| Compound | Symmetry | System | Method | Lowest Γ-point phonon frequency excluding acoustic modes (imaginary reported as negative) [cm^-1] | Lattice thermal conductivity at 300 K, averaged over x, y and z [W/(m K)] | Lattice contribution to the thermal conductivity normal to the c axis at 300 K [W/(m K)] | c-axis κ_lat at 300 K [W/(m K)] | Mean κ_lat of the monoisotopic crystal at T = 300 K [W/(m K)] |
|---|---|---|---|---|---|---|---|---|
| KNa2Sb | Fm-3m | (001)-plane biaxial strain: -0.8% | PBEsol | 90.13 | 1.296 | 1.290 | 1.310 | 1.298 |